Simulation summary

Compound & Symmetry & Theory & V/N [Å^3/atom] \\
\hline
orthorhombic TiSiCSn & Pmm2 & PET-OMat-S (machine-learned potential) & 18 \\